L11 PtCo by PBE → density of states within about 0.2 eV of the Fermi level 1.082 states/eV per atom, mean Fermi velocity 3.833 10⁵ m/s, spin polarisation near the Fermi level -66.33 %, largest spin moment on one atom 1.895 μB [expt.: PtCo (CuAuI type, P4/mmm): ordered moment = 1.6 μB (for Co, ordered)]
Be1 O1 in Fm-3m, cubic by PBE0 → calculated band gap 10.91 eV [expt.: Be1 O1 (P63mc): band gap = 10.6 eV]